[r²SCAN] Ga2 La1 Y1 Zn2 [P3m1]: C_abs/V of a small sphere in water (400–700 nm) = 16 μm²/μm³, C_abs/V of a small sphere in water (700–1350 nm) = 4.1 μm²/μm³
[r²SCAN] Ge2 La4 Mg1 [Cc]: electron occupation of the 5d subshell per lanthanum atom = 2.3, occupied La 5d band center relative to the Fermi level = -1.46 eV, electron occupation of the 4f subshell per lanthanum atom = 0.1, occupied La 4f band center relative to the Fermi level = -1.15 eV, electron occupation of the 4s subshell per germanium atom = 1.4, occupied Ge 4s band center relative to the Fermi level = -7.94 eV
[r²SCAN] Hf1 Nb2 Ta8 [C2/m]: product of resistivity and electron mean free path along the least favourable axis = 8.58 ×10⁻¹⁶ Ω m²
[r²SCAN] RuPd2Pt9 [P4/mmm]: enthalpy of formation = 0.0 eV/atom
[r²SCAN] C1 Zn1 Zr2 [Cmcm]: B0 = 134 GPa
[r²SCAN] Ge1 Ni2 Pt2 Si1 [P4mm]: B0 = 215 GPa
[r2SCAN+U] Mg1 O4 Ti2 [P1]: B/G = 2.92, P-wave velocity VP = 7.88 km/s, transverse sound velocity = 3.82 km/s, average sound speed v_avg = 4.29 km/s, θD = 572 K, amorphous limit of the lattice thermal conductivity = 1.7 W/(m·K)
[r²SCAN] Ti2Pd3Sn [P-3m1]: minimum titanium–palladium bond distance d_min = 2.59 Å, minimum palladium–tin bond distance d_min = 2.75 Å
[r2SCAN+U] Co1 F5 Fr1 O1 Ti1 [Imma]: enthalpy of formation = -3.1 eV/atom
[r²SCAN] MnAl [Pmma]: elastic shear modulus = 82.0 GPa, Young's modulus = 190 GPa, Poisson's ratio (μ) = 0.16, D_calc = 4.87 g cm⁻³, incompressibility K = 92.5 GPa, AU = 0.33; vs expt.: MnAl (τ (L1_0), P4/mmm): density 5.2 g/cm³
[r²SCAN] Co1 Cu14 Ga1 [Amm2]: magnetic moment = 0.0 μB per atom
[r²SCAN] Ti2Pd5Pt [Pbam]: density of states at the Fermi level = 0.29 per eV per atom